Computed values

compound & space group & method & theoretical E_g [eV] \\
\hline
monoclinic Ta2Nb4Mo5W & Cm & DFT-HSE06 & 0.00 \\